{"formula": "diamond cubic Si", "sg": "Fd-3m, cubic", "case": "S(Si), charge +1, spin 1/2, about C3v symmetry, nucleus: Si with 3 Si at 2.35 Å and 1 S at 2.45 Å, with the most spin, mean of 3 alike", "xc": "DD-PBE0 on HSE06 geometries", "Voronoi atomic spin population ρ [electrons]": 0.111}